Simulation summary

crystal	case	method	interatomic distance from Cr to each of its 3 nearest C among the neighbours of Cr and of its original site [Å]	longitudinal force constant between Cr and each of the 3 nearest C atoms neighboring it or its starting site [eV/Å²]	interatomic distance from Cr to each of its 3 nearest Si among the neighbours of Cr and of its original site [Å]	longitudinal force constant between Cr and each of the 3 nearest Si atoms neighboring it or its starting site [eV/Å²]	length of the 4th to 6th shortest Cr···Si contacts among Si atoms neighboring Cr or its site before relaxation [Å]	radial force constant for the 4th to 6th shortest Cr–Si contacts (counting Si atoms neighbouring Cr or its unrelaxed site) [eV/Å²]
zinc-blende SiC	Cr substitutional on C, q = +1, 3 unpaired spins, Cr relaxed into an interstitial-vacancy-like geometry	PBEsol	2.07	7.2	2.21	12.1	2.49	4.1